Simulation summary

At the PBEsol level, MnPt₉Au₂ (space group P4/mmm) (-1.5% biaxial strain in the (100) plane) shows a volume per atom of 15.0 Å³ per atom.